{"formula": "Sn₂GeSi", "sg": "Pmm2, No. 25", "case": "+1% biaxial strain parallel to (001), zero out-of-plane strain", "xc": "GFN1-xTB (tight binding)", "strain energy [meV/atom]": 2.560, "average in-plane normal stress (+ tensile, − compressive) [GPa]": 1.457}
{"formula": "In₂GaAl₂As₅", "sg": "R3m, No. 160", "case": "(112̄0) in-plane biaxial strain of -1%", "xc": "CHGNet 0.3.0 (machine-learned potential)", "strain energy [meV/atom]": 0.536, "average in-plane normal stress (+ tensile, − compressive) [GPa]": -0.411}
{"formula": "Ti₃VO₈", "sg": "Cm, No. 8", "case": "+1% biaxial strain parallel to (001), zero out-of-plane strain", "xc": "MACE-MPA-0 (machine-learned potential)", "strain energy [meV/atom]": 2.395, "average in-plane normal stress (+ tensile, − compressive) [GPa]": 3.221}
{"formula": "PtPd₂NiGe₄", "sg": "Pm, No. 6", "case": "(001) in-plane biaxial strain of -3%", "xc": "PET-OMAD-S (machine-learned potential)", "strain energy [meV/atom]": 16.59, "average in-plane normal stress (+ tensile, − compressive) [GPa]": -5.984}